{"formula": "amorphous HfO2 with 6.7 OH per nm², then modified (OH replaced by F: 0.8 per nm²)", "case": "recoil ejection of HfF from the surface, recoil: 15.4 eV to whole HfF, direction: outward normal, Hf-O bonds to surface: 6, depth of group's Hf below highest atom: 1.67 Å, cell: 1.19 nm², temperature: 0 K, one trajectory", "xc": "r²SCAN molecular dynamics", "remark": "may be off, as the trajectory didn't conserve energy well; the fragment may still share charge with the slab where its flight was stopped; a learned potential made the glass", "outward normal displacement Δz of HfF at 13.3 fs [Å]": 0.500, "outward normal displacement Δz of HfF at 28.3 fs [Å]": 1.02, "outward normal displacement Δz of HfF at 44.8 fs [Å]": 1.52, "outward normal displacement Δz of HfF at 64.3 fs [Å]": 2.04, "outward normal displacement Δz of HfF at 82.3 fs [Å]": 2.51, "outward normal displacement Δz of HfF at 107.8 fs [Å]": 3.02}